Calculated properties

Within r2SCAN meta-GGA, LaIr<sub>5</sub> [P6/mmm] is found to have a modulus of rigidity of 86 GPa and an E of 230 GPa.
Within r2SCAN meta-GGA, YBeC4 [I41/amd] is found to have a heat of formation of 0.0 eV per atom.